When Cs3Ta8Te4Se6S6 (space group #187) is calculated with r2SCAN meta-GGA (remark: the magnetic order is undecided), the total magnetic moment per atom is 0.00 μB per atom.
We ran r2SCAN meta-GGA on the thallium gallium nitride TlGa2N3 (space group #36) and found that its calculated VBM–CBM gap is 0.58 eV.
When the (001) surface of Sr3Al10Si2 (space group I4/mmm) is calculated with r2SCAN meta-GGA, the γ_surf is 0.65 J/m^2.
We ran r2SCAN meta-GGA on the (10-13) surface of ZnRe3N6 (space group P63/mcm) and found that its γ_surf is 1.32 J/m^2.
When Ca24Sn3XeO32 (space group P4/mmm) is calculated with r2SCANh, the average volume per atom is 14.5 Å3/atom.
We ran r2SCAN+rVV10 on Pb(SO4)F2 (space group P21/c) and found that its electron DOS mass is 0.80 m₀, its m*_DOS,h is 10.84 m₀, its smallest vertical gap to the next band up among states near the conduction band edge is 0.45 eV, its electron effective mass in the lightest direction is 0.60 m₀, its heaviest principal electron mass is 0.99 m₀ and its energy separation between the CBM and the opposite-spin conduction band edge is 0.00 eV.
When a He_i center in lutetium hafnium nitride Lu6Hf3N10 (space group #36) is calculated with r2SCAN meta-GGA, the binding energy of a single interstitial He atom is -2.31 eV, the relaxation volume of one He interstitial is 5.6 Å³ and the ΔM_tot of the cell on adding one He atom is 0.00 μB.
When a V_N^{×} center in potassium scandium zirconium nitride KScZr2N4 (space group #166) (N-rich) is calculated with GGA-PBEsol, the formation energy is 3.18 eV.